Computed values

Formula  Case  Method  Remark  Result
polar orthorhombic ZrO<sub>2</sub> (space group 29) with a cation-site Sn fraction of 18.8%  zero stress, single Zr<sub>26</sub>Sn<sub>6</sub>O<sub>64</sub> SQS, homogeneous polarization switching via the tetragonal phase  r2SCAN+rVV10  -  average anion displacement during polarization switching, measured against the cations 0.495 Å; effective charge of an anion over its travel -1.92 e
the aqueous half-reaction [SnCl3(OH)3]²⁻ + 2 H⁺ + 2 e⁻ ⇌ [SnCl3(OH)]²⁻ + 2 H2O  -  ωB97M-V/SMD//B3LYP-D4 with 12 explicit outer waters plus a DLPNO-CCSD(T) correction found without them  the method's mean absolute error on like measurements is 0.09 V; a species often fell apart among outer waters  standard reduction potential on the SHE scale 0.15 V
gaseous CoOBr2⁺  quintet, rearranged, cation of: dibromooxocobalt  ωB97X-D3(BJ)  -  Co partial atomic charge (Hirshfeld) 0.67 e; O partial atomic charge (Hirshfeld) -0.14 e; minimum Hirshfeld charge on a single Br atom -0.03 e; highest q<sub>Hirshfeld</sub> among the Br atoms 0.51 e; Hirshfeld N<sub>α</sub> − N<sub>β</sub> for the Co atom 2.77; Hirshfeld N<sub>α</sub> − N<sub>β</sub> for the O atom 0.50
F-covered Ru(0001) (4.0 F atoms per nm² on the terrace)  etch step *RuO2F + *F → RuO2F2(g) (the Ru is an adatom, and takes F from the terrace), surface area of 1.01 nm² per cell  transition-state theory on r2SCAN+rVV10  not checked against measurements; a higher saddle may lie on the way; a structure isn't fully relaxed; the path was followed in a higher electronic state; the products lie above the transition state  log10(k/s⁻¹) for barrier crossing at 25 °C 0.3; log10(k/s⁻¹) for barrier crossing at 250 °C 6.1; log10(k/s⁻¹) for barrier crossing at 600 °C 9.1